* InAl$_3$As$_4$ (space group P-43m), N interstitial defect (N$_{\mathrm{i}}$), alloy with ordered site occupancies: DFT (r2SCAN) distance from the N atom to its nearest neighbour, Al (charge 0) 1.84 Å, distance from the N atom to its nearest neighbour, Al (charge -1) 1.79 Å, distance from the N atom to its nearest neighbour, Al (charge -3) 1.86 Å